HfNiIrGa (I$\bar{4}$m2)
functional: r2SCAN
ρλ figure of merit along the worst transport axis: 45.9 ×10⁻¹⁶ Ω m²